Within HSE06, zinc substituting for aluminum adjacent to zinc substituting for aluminum in α-Al2O3 (space group R-3c) (charge +1, spin 3/2, about C1 symmetry, nucleus: O with 3 Al at 1.88 to 2.01 Å and 1 Zn at 2.08 Å, 2.78 Å from the atom with the most spin) (remark: the ground state is unsure) is found to have a principal ¹⁷O hyperfine value (smallest in size) of 5.93 MHz, a principal ¹⁷O hyperfine value (middle in size) of 6.34 MHz, a principal ¹⁷O hyperfine value (largest in size) of -48.0 MHz and a core-polarization part of the isotropic ¹⁷O hyperfine coupling of 15.3 MHz.

Ge on Zr's site next to La on Zr's site in monoclinic ZrO2 (space group P21/c) (charge 0, spin 1/2, about C1 symmetry, nucleus: O with 3 Zr at 2.06 to 2.14 Å, 2.7 Å from the atom with the most spin) was studied in HSE06 (remark: a lower, rearranged state exists), where its principal ¹⁷O hyperfine value (smallest in size) equals -1.07 MHz, its principal ¹⁷O hyperfine value (middle in size) equals -1.23 MHz, its principal ¹⁷O hyperfine value (largest in size) equals -12.3 MHz and its core-polarization part of the isotropic ¹⁷O hyperfine coupling equals 2.93 MHz.

Within HSE06, As on Ge's site next to interstitial H in rutile GeO2 (space group P42/mnm) (charge +1, spin 1/2, about C1 symmetry, nucleus: O with 2 Ge at 1.88 to 1.89 Å and 1 As at 1.92 Å, 1.92 Å from the atom with the most spin) (remark: this charge is never the stable one) is found to have a principal ¹⁷O hyperfine value (smallest in size) of -103 MHz, a principal ¹⁷O hyperfine value (middle in size) of -104 MHz, a principal ¹⁷O hyperfine value (largest in size) of -146 MHz and a core-polarization part of the isotropic ¹⁷O hyperfine coupling of 9.62 MHz.

Se on O's site in β-Ga2O3 (space group C2/m) (charge +3, spin 1/2, on the O site with 3 Ga at a mean 1.91 Å, about C1 symmetry, nucleus: O with 1 Se at 1.78 Å and 2 Ga at 1.96 to 2.21 Å, 1.78 Å from the atom with the most spin) was studied in HSE06 (remark: this charge is never the stable one), where its principal ¹⁷O hyperfine value (smallest in size) equals 2.46 MHz, its principal ¹⁷O hyperfine value (middle in size) equals 6.38 MHz, its principal ¹⁷O hyperfine value (largest in size) equals -40.9 MHz and its core-polarization part of the isotropic ¹⁷O hyperfine coupling equals 10.7 MHz.

W on Hf's site next to Zr on Hf's site in monoclinic HfO2 (space group P21/c) (charge +1, spin 1/2, about C1 symmetry, nucleus: O with 1 W at 2.09 Å and 3 Hf at 2.19 to 2.31 Å, 2.09 Å from the atom with the most spin) was studied in HSE06, where its principal ¹⁷O hyperfine value (smallest in size) equals 5.18 MHz, its principal ¹⁷O hyperfine value (middle in size) equals 6.85 MHz, its principal ¹⁷O hyperfine value (largest in size) equals -11.2 MHz and its core-polarization part of the isotropic ¹⁷O hyperfine coupling equals 2.75 MHz.

Within HSE06, cobalt substituting for gallium in InGaZnO4 (space group P2/m) (Ga and Zn ordered in rows, charge -1, spin 3/2, about Cs symmetry, nucleus: O with 1 Co at 2.02 Å and 3 In at 2.16 to 2.19 Å, 2.02 Å from the atom with the most spin) is found to have a principal ¹⁷O hyperfine value (smallest in size) of -12.5 MHz, a principal ¹⁷O hyperfine value (middle in size) of -12.7 MHz, a principal ¹⁷O hyperfine value (largest in size) of -18.8 MHz and a core-polarization part of the isotropic ¹⁷O hyperfine coupling of 1.65 MHz.

Nickel substituting for zinc in zincite (ZnO) (charge 0, spin 1, about Cs symmetry, nucleus: O with 1 Ni at 1.97 Å and 3 Zn at 1.97 to 1.98 Å, 1.97 Å from the atom with the most spin, mean of 2 alike) was studied in HSE06, where its principal ¹⁷O hyperfine value (smallest in size) equals -10.7 MHz, its principal ¹⁷O hyperfine value (middle in size) equals -12.3 MHz, its principal ¹⁷O hyperfine value (largest in size) equals -25.4 MHz and its core-polarization part of the isotropic ¹⁷O hyperfine coupling equals 3.45 MHz.

Palladium substituting for titanium in rutile TiO2 (charge +2, spin 1, about Cs symmetry, nucleus: O with 1 Pd at 1.94 Å and 2 Ti at 2.14 to 2.18 Å, with the most spin, mean of 2 alike) was studied in HSE06 (remark: a lower, rearranged state exists), where its principal ¹⁷O hyperfine value (smallest in size) equals 31.7 MHz, its principal ¹⁷O hyperfine value (middle in size) equals 37.0 MHz, its principal ¹⁷O hyperfine value (largest in size) equals -151 MHz and its core-polarization part of the isotropic ¹⁷O hyperfine coupling equals 55.3 MHz.

Al on Sn's site next to Nb on Sn's site in rutile SnO2 (space group P42/mnm) (charge +1, spin 1/2, about Cs symmetry, nucleus: O with 1 Al at 1.93 Å and 2 Sn at 2.10 Å, 2.69 Å from the atom with the most spin, mean of 2 alike) was studied in HSE06, where its principal ¹⁷O hyperfine value (smallest in size) equals 0.62 MHz, its principal ¹⁷O hyperfine value (middle in size) equals 0.74 MHz, its principal ¹⁷O hyperfine value (largest in size) equals -22.8 MHz and its core-polarization part of the isotropic ¹⁷O hyperfine coupling equals 6.45 MHz.

Within HSE06, iron substituting for yttrium in cubic Y2O3 (space group Ia-3) (charge +1, spin 2, on the Y site with 6 O at a mean 2.28 Å, about Ci symmetry, nucleus: O with 1 Fe at 1.94 Å and 3 Y at 2.37 to 2.43 Å, 1.94 Å from the atom with the most spin, mean of 2 alike) is found to have a principal ¹⁷O hyperfine value (smallest in size) of 3.25 MHz, a principal ¹⁷O hyperfine value (middle in size) of -6.89 MHz, a principal ¹⁷O hyperfine value (largest in size) of -9.35 MHz and a core-polarization part of the isotropic ¹⁷O hyperfine coupling of -0.15 MHz.

Within HSE06, chromium substituting for magnesium in MgO (space group Fm-3m) (charge +2, spin 1, about C2h symmetry, nucleus: O with 6 Mg at 2.09 to 2.12 Å, 3.62 Å from the atom with the most spin, mean of 4 alike) is found to have a principal ¹⁷O hyperfine value (smallest in size) of 0.08 MHz, a principal ¹⁷O hyperfine value (middle in size) of -0.12 MHz, a principal ¹⁷O hyperfine value (largest in size) of -0.64 MHz and a core-polarization part of the isotropic ¹⁷O hyperfine coupling of -0.04 MHz.

Within HSE06, hafnium substituting for silicon adjacent to hafnium substituting for silicon in alpha-quartz SiO2 (charge -1, spin 1/2, about C1 symmetry, nucleus: O with 1 Si at 1.58 Å and 1 Hf at 1.95 Å, 3.7 Å from the atom with the most spin) is found to have a principal ¹⁷O hyperfine value (smallest in size) of -24.5 MHz, a principal ¹⁷O hyperfine value (middle in size) of -25.7 MHz, a principal ¹⁷O hyperfine value (largest in size) of -34.3 MHz and a core-polarization part of the isotropic ¹⁷O hyperfine coupling of 1.63 MHz.

Within HSE06, osmium substituting for titanium in antiferrodistortive SrTiO3 (charge -1, spin 1/2, about C4h symmetry, nucleus: O with 2 Ti at 1.94 to 1.98 Å and 2 Sr at 2.67 to 2.70 Å, 4.26 Å from the atom with the most spin, mean of 4 alike) (remark: some of the distortion may be the host's own) is found to have a principal ¹⁷O hyperfine value (smallest in size) of 0.02 MHz, a principal ¹⁷O hyperfine value (middle in size) of 0.05 MHz, a principal ¹⁷O hyperfine value (largest in size) of -1.68 MHz and a core-polarization part of the isotropic ¹⁷O hyperfine coupling of 0.29 MHz.

Within HSE06, N on O's site next to N on O's site in hexagonal La2O3 (space group P-3m1) (charge +3, spin 1/2, on the O site with 4 La at a mean 2.39 Å and the O site with 4 La at a mean 2.39 Å, about Ci symmetry, nucleus: O with 6 La at 2.35 to 2.87 Å, 4.58 Å from the atom with the most spin, mean of 2 alike) is found to have a principal ¹⁷O hyperfine value (smallest in size) of 0.04 MHz, a principal ¹⁷O hyperfine value (middle in size) of -0.23 MHz, a principal ¹⁷O hyperfine value (largest in size) of -2.34 MHz and a core-polarization part of the isotropic ¹⁷O hyperfine coupling of 0.43 MHz.

Within HSE06, C on O's site next to Ga on Hf's site in HfZrO4 (space group Pc) (polar orthorhombic phase, Hf and Zr in alternate (001) planes, charge 0, spin 1/2, on the O site with 2 Hf and 1 Zr at a mean 2.11 Å, about C1 symmetry, nucleus: O with 2 Zr at 2.03 to 2.16 Å and 1 Hf at 2.07 Å, 2.7 Å from the atom with the most spin) (remark: this charge is never the stable one) is found to have a principal ¹⁷O hyperfine value (smallest in size) of -7.36 MHz, a principal ¹⁷O hyperfine value (middle in size) of -7.58 MHz, a principal ¹⁷O hyperfine value (largest in size) of -21.9 MHz and a core-polarization part of the isotropic ¹⁷O hyperfine coupling of 3.75 MHz.